| Formula | Symmetry | Method | Result |
|---|---|---|---|
| tetragonal Cu4As | I4/m | r2SCAN | Drude plasma energy ħΩ_p 6.08 eV; root-mean-square Fermi velocity 7.63 ×10⁵ m/s; bulk resistivity × electron mean free path 10.7 ×10⁻¹⁶ Ω m²; smallest intraband plasma frequency 5.45 eV; highest plasma frequency ωp in any direction 6.37 eV; best-axis ρλ 10.1 ×10⁻¹⁶ Ω m² |
| rhombohedral Ba2Mg16In | R3m | r2SCAN | Drude plasma energy ħΩ_p 2.87 eV; root-mean-square Fermi velocity 4.43 ×10⁵ m/s; bulk resistivity × electron mean free path 28.8 ×10⁻¹⁶ Ω m²; smallest intraband plasma frequency 2.81 eV; highest plasma frequency ωp in any direction 2.99 eV; best-axis ρλ 26.7 ×10⁻¹⁶ Ω m² |
| monoclinic V8Ga3 | C2/m | r2SCAN | Drude plasma energy ħΩ_p 1.78 eV; root-mean-square Fermi velocity 1.56 ×10⁵ m/s; bulk resistivity × electron mean free path 27.2 ×10⁻¹⁶ Ω m²; smallest intraband plasma frequency 1.11 eV; highest plasma frequency ωp in any direction 2.38 eV; best-axis ρλ 16.6 ×10⁻¹⁶ Ω m² |
| triclinic Ag4CuSe4 | P1 | r2SCAN+rVV10 | Drude plasma energy ħΩ_p 2.96 eV; root-mean-square Fermi velocity 4.89 ×10⁵ m/s; bulk resistivity × electron mean free path 29.2 ×10⁻¹⁶ Ω m²; smallest intraband plasma frequency 0.81 eV; highest plasma frequency ωp in any direction 3.70 eV; best-axis ρλ 19.0 ×10⁻¹⁶ Ω m² |
| orthorhombic Y4Ni3Pd | Pmm2 | r2SCAN | Drude plasma energy ħΩ_p 4.13 eV; root-mean-square Fermi velocity 4.44 ×10⁵ m/s; bulk resistivity × electron mean free path 13.5 ×10⁻¹⁶ Ω m²; smallest intraband plasma frequency 2.89 eV; highest plasma frequency ωp in any direction 4.95 eV; best-axis ρλ 9.59 ×10⁻¹⁶ Ω m² |
| tetragonal La2AgSi2 | P4/mbm | r2SCAN | Drude plasma energy ħΩ_p 3.21 eV; root-mean-square Fermi velocity 4.04 ×10⁵ m/s; bulk resistivity × electron mean free path 20.7 ×10⁻¹⁶ Ω m²; smallest intraband plasma frequency 2.23 eV; highest plasma frequency ωp in any direction 3.60 eV; best-axis ρλ 17.6 ×10⁻¹⁶ Ω m² |
| Mg2Ga7 | P-31m | r2SCAN | Drude plasma energy ħΩ_p 7.94 eV; root-mean-square Fermi velocity 12.1 ×10⁵ m/s; bulk resistivity × electron mean free path 9.93 ×10⁻¹⁶ Ω m²; smallest intraband plasma frequency 6.13 eV; highest plasma frequency ωp in any direction 8.70 eV; best-axis ρλ 8.49 ×10⁻¹⁶ Ω m² |
| orthorhombic CaPtAl4 | Cmcm | r2SCAN | Drude plasma energy ħΩ_p 5.22 eV; root-mean-square Fermi velocity 8.24 ×10⁵ m/s; bulk resistivity × electron mean free path 15.7 ×10⁻¹⁶ Ω m²; smallest intraband plasma frequency 3.54 eV; highest plasma frequency ωp in any direction 6.20 eV; best-axis ρλ 11.4 ×10⁻¹⁶ Ω m² |
| tetragonal Pd4PtSb2 | P4/mmm | r2SCAN | Drude plasma energy ħΩ_p 4.82 eV; root-mean-square Fermi velocity 5.40 ×10⁵ m/s; bulk resistivity × electron mean free path 12.9 ×10⁻¹⁶ Ω m²; smallest intraband plasma frequency 4.75 eV; highest plasma frequency ωp in any direction 4.96 eV; best-axis ρλ 12.9 ×10⁻¹⁶ Ω m² |
| tetragonal Sc9Mg5Ni4 | P4/mmm | r2SCAN | Drude plasma energy ħΩ_p 2.38 eV; root-mean-square Fermi velocity 2.40 ×10⁵ m/s; bulk resistivity × electron mean free path 22.8 ×10⁻¹⁶ Ω m²; smallest intraband plasma frequency 1.92 eV; highest plasma frequency ωp in any direction 3.11 eV; best-axis ρλ 15.8 ×10⁻¹⁶ Ω m² |
| tetragonal CaAu2Ge2 | I4/mmm | r2SCAN | Drude plasma energy ħΩ_p 5.84 eV; root-mean-square Fermi velocity 9.80 ×10⁵ m/s; bulk resistivity × electron mean free path 14.4 ×10⁻¹⁶ Ω m²; smallest intraband plasma frequency 5.24 eV; highest plasma frequency ωp in any direction 6.87 eV; best-axis ρλ 10.9 ×10⁻¹⁶ Ω m² |
| cubic ZrFe | Pm-3m | r2SCAN | Drude plasma energy ħΩ_p 3.87 eV; root-mean-square Fermi velocity 4.48 ×10⁵ m/s; bulk resistivity × electron mean free path 16.3 ×10⁻¹⁶ Ω m² |
| Zr2Rh2Sn | P4/mbm | r2SCAN | Drude plasma energy ħΩ_p 3.30 eV; root-mean-square Fermi velocity 4.11 ×10⁵ m/s; bulk resistivity × electron mean free path 21.7 ×10⁻¹⁶ Ω m²; smallest intraband plasma frequency 2.65 eV; highest plasma frequency ωp in any direction 4.32 eV; best-axis ρλ 15.7 ×10⁻¹⁶ Ω m² |
| rhombohedral Fe3IrSi4 | R3 | r2SCAN | Drude plasma energy ħΩ_p 1.76 eV; root-mean-square Fermi velocity 1.66 ×10⁵ m/s; bulk resistivity × electron mean free path 29.5 ×10⁻¹⁶ Ω m²; smallest intraband plasma frequency 1.71 eV; highest plasma frequency ωp in any direction 1.79 eV; best-axis ρλ 29.3 ×10⁻¹⁶ Ω m² |
| rhombohedral Ag6ThF12 | R-3 | r2SCAN | Drude plasma energy ħΩ_p 0.44 eV; root-mean-square Fermi velocity 0.41 ×10⁵ m/s; bulk resistivity × electron mean free path 115 ×10⁻¹⁶ Ω m²; smallest intraband plasma frequency 0.29 eV; highest plasma frequency ωp in any direction 0.49 eV; best-axis ρλ 94.4 ×10⁻¹⁶ Ω m² |
| tetragonal Mn2Fe4Ga2C | P4/mmm | r2SCAN | Drude plasma energy ħΩ_p 4.07 eV; root-mean-square Fermi velocity 3.91 ×10⁵ m/s; bulk resistivity × electron mean free path 13.4 ×10⁻¹⁶ Ω m²; smallest intraband plasma frequency 3.76 eV; highest plasma frequency ωp in any direction 4.22 eV; best-axis ρλ 13.2 ×10⁻¹⁶ Ω m² |
| Nb3Co3Ir2 | Pmmm | r2SCAN | Drude plasma energy ħΩ_p 3.18 eV; root-mean-square Fermi velocity 2.82 ×10⁵ m/s; bulk resistivity × electron mean free path 16.3 ×10⁻¹⁶ Ω m²; smallest intraband plasma frequency 2.30 eV; highest plasma frequency ωp in any direction 3.77 eV; best-axis ρλ 12.0 ×10⁻¹⁶ Ω m² |
| tetragonal UNi2As2 | P4/nmm | r2SCAN | Drude plasma energy ħΩ_p 2.14 eV; root-mean-square Fermi velocity 2.40 ×10⁵ m/s; bulk resistivity × electron mean free path 28.1 ×10⁻¹⁶ Ω m²; smallest intraband plasma frequency 2.10 eV; highest plasma frequency ωp in any direction 2.16 eV; best-axis ρλ 25.4 ×10⁻¹⁶ Ω m² |
| Po2Se3 | C2/m | r2SCAN+rVV10 | Drude plasma energy ħΩ_p 4.01 eV; root-mean-square Fermi velocity 7.90 ×10⁵ m/s; bulk resistivity × electron mean free path 26.2 ×10⁻¹⁶ Ω m²; smallest intraband plasma frequency 1.19 eV; highest plasma frequency ωp in any direction 5.88 eV; best-axis ρλ 13.2 ×10⁻¹⁶ Ω m² |
| orthorhombic Ca2MgZn2 | Immm | r2SCAN | Drude plasma energy ħΩ_p 5.03 eV; root-mean-square Fermi velocity 6.93 ×10⁵ m/s; bulk resistivity × electron mean free path 14.4 ×10⁻¹⁶ Ω m²; smallest intraband plasma frequency 3.78 eV; highest plasma frequency ωp in any direction 5.61 eV; best-axis ρλ 11.9 ×10⁻¹⁶ Ω m² |
| tetragonal Ir2CrGe | I4/mmm | r2SCAN | Drude plasma energy ħΩ_p 2.67 eV; root-mean-square Fermi velocity 3.63 ×10⁵ m/s; bulk resistivity × electron mean free path 27.2 ×10⁻¹⁶ Ω m²; smallest intraband plasma frequency 2.48 eV; highest plasma frequency ωp in any direction 3.02 eV; best-axis ρλ 22.6 ×10⁻¹⁶ Ω m² |
| tetragonal Sc2ZrAs2 | P4/mbm | r2SCAN | Drude plasma energy ħΩ_p 2.41 eV; root-mean-square Fermi velocity 2.90 ×10⁵ m/s; bulk resistivity × electron mean free path 26.5 ×10⁻¹⁶ Ω m²; smallest intraband plasma frequency 2.14 eV; highest plasma frequency ωp in any direction 2.86 eV; best-axis ρλ 18.8 ×10⁻¹⁶ Ω m² |
| rhombohedral HfFeCo2 | R-3m | r2SCAN | Drude plasma energy ħΩ_p 2.68 eV; root-mean-square Fermi velocity 2.05 ×10⁵ m/s; bulk resistivity × electron mean free path 17.2 ×10⁻¹⁶ Ω m²; smallest intraband plasma frequency 2.60 eV; highest plasma frequency ωp in any direction 2.83 eV; best-axis ρλ 15.5 ×10⁻¹⁶ Ω m² |
| orthorhombic LaCo5P2 | Immm | r2SCAN | Drude plasma energy ħΩ_p 2.79 eV; root-mean-square Fermi velocity 2.42 ×10⁵ m/s; bulk resistivity × electron mean free path 16.6 ×10⁻¹⁶ Ω m²; smallest intraband plasma frequency 2.43 eV; highest plasma frequency ωp in any direction 3.15 eV; best-axis ρλ 12.7 ×10⁻¹⁶ Ω m² |
| hexagonal La3Y | P-6m2 | r2SCAN | Drude plasma energy ħΩ_p 2.77 eV; root-mean-square Fermi velocity 2.90 ×10⁵ m/s; bulk resistivity × electron mean free path 19.9 ×10⁻¹⁶ Ω m²; smallest intraband plasma frequency 2.71 eV; highest plasma frequency ωp in any direction 2.89 eV; best-axis ρλ 18.6 ×10⁻¹⁶ Ω m² |
| NbAu4 | I4/mmm | r2SCAN | Drude plasma energy ħΩ_p 6.13 eV; root-mean-square Fermi velocity 7.42 ×10⁵ m/s; bulk resistivity × electron mean free path 10.3 ×10⁻¹⁶ Ω m²; smallest intraband plasma frequency 5.03 eV; highest plasma frequency ωp in any direction 6.61 eV; best-axis ρλ 9.10 ×10⁻¹⁶ Ω m² |
| orthorhombic Fe3Co | Cmcm | r2SCAN | Drude plasma energy ħΩ_p 6.07 eV; root-mean-square Fermi velocity 7.45 ×10⁵ m/s; bulk resistivity × electron mean free path 11.6 ×10⁻¹⁶ Ω m²; smallest intraband plasma frequency 5.84 eV; highest plasma frequency ωp in any direction 6.29 eV; best-axis ρλ 10.5 ×10⁻¹⁶ Ω m² |
| orthorhombic Y2NiAu3 | Pmm2 | r2SCAN | Drude plasma energy ħΩ_p 4.77 eV; root-mean-square Fermi velocity 5.34 ×10⁵ m/s; bulk resistivity × electron mean free path 12.2 ×10⁻¹⁶ Ω m²; smallest intraband plasma frequency 4.29 eV; highest plasma frequency ωp in any direction 5.06 eV; best-axis ρλ 10.9 ×10⁻¹⁶ Ω m² |
| hexagonal Ba3Zn3Bi | P6_3/m | r2SCAN | Drude plasma energy ħΩ_p 2.19 eV; root-mean-square Fermi velocity 3.98 ×10⁵ m/s; bulk resistivity × electron mean free path 43.9 ×10⁻¹⁶ Ω m²; smallest intraband plasma frequency 0.62 eV; highest plasma frequency ωp in any direction 3.68 eV; best-axis ρλ 15.7 ×10⁻¹⁶ Ω m² |
| ScTaRu2 | P4/mmm | r2SCAN | Drude plasma energy ħΩ_p 4.44 eV; root-mean-square Fermi velocity 7.92 ×10⁵ m/s; bulk resistivity × electron mean free path 20.1 ×10⁻¹⁶ Ω m²; smallest intraband plasma frequency 4.30 eV; highest plasma frequency ωp in any direction 4.70 eV; best-axis ρλ 18.2 ×10⁻¹⁶ Ω m² |
| tetragonal CrNi6Ir | I4/mmm | r2SCAN | Drude plasma energy ħΩ_p 4.34 eV; root-mean-square Fermi velocity 2.47 ×10⁵ m/s; bulk resistivity × electron mean free path 7.68 ×10⁻¹⁶ Ω m²; smallest intraband plasma frequency 4.17 eV; highest plasma frequency ωp in any direction 4.42 eV; best-axis ρλ 7.40 ×10⁻¹⁶ Ω m² |
| YZr2InN | P4/mmm | r2SCAN | Drude plasma energy ħΩ_p 3.49 eV; root-mean-square Fermi velocity 3.52 ×10⁵ m/s; bulk resistivity × electron mean free path 15.5 ×10⁻¹⁶ Ω m²; smallest intraband plasma frequency 3.34 eV; highest plasma frequency ωp in any direction 3.77 eV; best-axis ρλ 13.0 ×10⁻¹⁶ Ω m² |